{"compound": "potassium hexafluoroaurate(V)", "space_group": "R-3m", "method": "HSE06", "calculated energy gap [eV]": 4.3}
{"compound": "Al2Nb3N", "space_group": "P4132", "method": "r2SCAN", "niobium electric field gradient (Vzz) [×10²¹ V/m²]": 9.56, "electric field gradient asymmetry η at the niobium nucleus": 0.32, "magnitude of e²qQ/h at the Nb site [MHz]": 74.0, "highest Nb NQR frequency [MHz]": 12.2, "aluminum electric field gradient (Vzz) [×10²¹ V/m²]": -1.07, "electric field gradient asymmetry η at the aluminum nucleus": 0.00}